Computed values

GGA-PBE predicts that Pd3Bi2S2 (R-3m) has a density of states N(E) averaged over approximately EF ± 0.4 eV of 0.443 states/eV per atom.
LAK gives the (11-20) facet of Al2AsSb (R3m) (8.5 Å slab) an electron affinity of 3.94 eV.
r²SCAN predicts that MoWO6 (P4mm) has a V/N of 14.0 Å^3/atom.
GGA-PBEsol predicts that O incorporated on the C sublattice (next to 6 Nb) in ZrNb3C4 (R-3m) (1 out of 16) has an energy of substitution of -2.98 eV.
GGA-PBE predicts that the (100) surface of Ni2Cu (I4/mmm) (4.9 Å film) has a density of states N(E) averaged over approximately EF ± 0.2 eV of 1.568 states/eV per atom, a spin polarization P close to the Fermi level of -77.91 % and a largest on-site spin moment of 0.665 Bohr magnetons.
r²SCAN gives Al7P3As2Sb2 (R3m) a cell parameter a of 4.048 Å and a cell length c of 69.72 Å.
RPBE gives Sn2GeN4 (P21/m) (remark: doubtful: it includes the strain energy of another functional's geometry) a ΔEf of 0.42 eV/atom.
DFT-LDA gives the (001) facet of B33 ZrNi (10.0 Å slab) (remark: doubtful: it includes the strain energy of another functional's geometry) an E_surf of 2.23 J m⁻².